## orthorhombic V2NbNaO8 (Pmn21)
r2SCAN+rVV10 results
calculated energy gap: 2.02 eV

## hexagonal SnCuNaSe2 (P63mc)
DFT-HSE06 results
calculated energy gap: 1.15 eV

## monoclinic AgPS3 (C2/m)
HSEsol results
calculated energy gap: 2.31 eV

## chalcopyrite ZnSiSb2
DFT-r2SCAN results
calculated energy gap: 0.83 eV